DFT results

| Crystal | Symmetry | Theory | Result | observed |
|---|---|---|---|---|
| MnFe3As2 | P4mm | DFT-r2SCAN | density 7.23 g/cm³; energy above competing phases 36 meV/atom; cohesive energy 3.98 eV/atom; states at Fermi level 0.48 per eV per atom | - |
| tetragonal CaSO4 | No. 121 | DFT-r2SCAN | formation energy -2.37 eV per atom | CaSO4 (anhydrite, Cmcm): formation enthalpy = -1434.5 kJ/mol (298 K) |